DFT results

When vanadium dioxide fluoride in No. 9 is calculated with derived from perturbation theory for the dielectric response (r2SCAN), the refractive index for light polarised along the slowest principal axis is 2.34 and the maximum principal value of the vanadium Born effective charge tensor is 6.71 e.
We ran HSE on LaSeBr in P21/c and found that its calculated smallest direct band-gap energy Eg,dir is 3.25 eV.
We ran r2SCAN+rVV10 on BrHfO in No. 129 (NSP calculation) and found that its ΔHf is -2.21 eV/atom.
When B₂Na₃O₆Sc in No. 58 is calculated with r2SCAN, of the electrons alone, at long wavelengths, the real part of the refractive index is 1.668 and the birefringence magnitude is 0.084.
When Ba4NiAu in Pmc21 is calculated with GGA-PBEsol, the mass density is 5.50 g/cc and the electronic DOS g(EF) is 1.09 per eV per atom.
When BaO₆PbTi₂ in No. 38 is calculated with HSE, the calculated smallest direct band-gap energy Eg,dir is 3.94 eV.
When Al₂GeN₄Zn in No. 121 is calculated with r2SCAN+rVV10, the calculated energy band gap is 3.37 eV.
When La₂O₆W in No. 68 is calculated with r²SCAN, the ε(0) is 14.4.
We ran GGA-PBEsol on BaLi₅ in No. 191 and found that its volume per atom is 28.1 Å3/atom.
We ran r2SCAN+rVV10 on niobium diantimonide in No. 12 and found that its hyperbolic bandwidth is 0.00 eV, its C*ab is 3, its CIELAB L* is 75, its a* is 1, its b* value is -3 and its total solar absorptance of a smooth, flat surface is 51 %.
We ran r2SCAN+D4 on S₆Ti₂Zr in No. 12 and found that its ε(0) is 76.6.
We ran HSE on Na₂PtS₂ in No. 71 and found that its calculated smallest direct band-gap energy Eg,dir is 2.66 eV.